DFT results

When the reaction NbH3Cp2* → NbH2Cp2* + H* on Si-terminated NbSi2(10-12) precovered with 4.9 I per nm² (2.05 nm² cell) is calculated with rev-vdW-DF2 (remark: the surface itself rearranges), the abs(ν_imag) at the TS, rigid slab is 354 1/cm, the net atomic Bader charges summed over the adsorbate in the transition state is -0.56 e and the ZPE correction to the forward barrier is -0.04 eV.
When the reaction Pt(MeCp)(CH3)2* → Pt(CH3)2* + (MeCp)* on Si-terminated PtSi(011) (axes b < a < c) is calculated with rev-vdW-DF2, the abs(ν_imag) at the TS, rigid slab is 155 1/cm.